Calculated properties

- monoclinic C$_6$H$_9$BF$_3$NO in P2$_1$/c: SevenNet-l3i5+D3(BJ) (machine-learned potential) bulk modulus K 12 GPa
- hexagonal CaMg$_6$Lu in P$\bar{6}$m2: PBEsol bulk modulus K 37 GPa
- CaPd3Ge in Imma, on the lattice of BaPd3Ge: PBEsol bulk modulus K 47 GPa
- VRhCoIr in Pmmm: MACE-MPA-0 (machine-learned potential) bulk modulus K 272 GPa